Calculated properties

wurtzite MgO (P63mc), (10-10) surface, 5.7 Å film | SevenNet-0+D3(BJ) (machine-learned potential) | E_surf: 1.6 J m⁻² [experiment: MgO (phase not stated): surface energy 1.2 J/m² (single crystal, 77 K, approximate mean effective surface energy to initiate cleavage, pre-cracked and tested at -196 C, double-cantilever beam cleavage)]
copper(II) oxide (P42/mmc), (101) surface plane, 7.7 Å film | DFT (PBE) | E_surf: 0.6 J m⁻²
caesium triiodide (Pnma), (010) surface plane, 10.2 Å film | DFT-LDA (remark: doubtful: it includes the strain energy of another functional's geometry) | E_surf: 0.1 J m⁻²
B1 zirconium monocarbide, (001) surface plane, 7.1 Å film | RPBE (remark: doubtful: it includes the strain energy of another functional's geometry) | E_surf: 1.4 J m⁻² [experiment: ZrC (Fm-3m): mean surface energy 0.9 J/m²]
CdSnSb2 (R3m), (11-20) surface, 9.4 Å film | PET-OMat-S (machine-learned potential) | E_surf: 0.3 J m⁻²
cadmium mercury zinc telluride (CdHgZnTe3) (Imm2), (010) surface plane, 11.4 Å film | Stillinger-Weber (force field) | E_surf: 0.6 J m⁻²
ordered MgS0.5Se0.5 (R-3m), (11-20) surface plane, 7.5 Å film | MACE-MPA-0 (machine-learned potential) | E_surf: 0.6 J m⁻²
MnP-type palladium monosilicide (Pnma), (100) surface plane, 16.6 Å film | DFT (PBE) (remark: doubtful: it includes the strain energy of another functional's geometry) | E_surf: 1.5 J m⁻²
hcp Cu (P63/mmc), (0001) surface, 8.3 Å film | DFT (PBEsol) | E_surf: 1.6 J m⁻² [experiment: Cu (Fm-3m): mean surface energy 1.65 J/m² (solid-vapor)]
chromium iron antimonide (CrFeSb2) (P-3m1), (10-10) surface plane, 3.4 Å film | PET-OMat-S (machine-learned potential) | E_surf: 0.9 J m⁻²
B2 cobalt monoaluminide (Pm-3m), (110) surface plane, 6.0 Å film | DFT (PBE) | E_surf: 2.2 J m⁻²
gallium aluminum arsenide (GaAl2As3) (Imm2), (100) surface plane, 10.2 Å film | r2SCAN meta-GGA (remark: doubtful: it includes the strain energy of another functional's geometry) | E_surf: 0.8 J m⁻²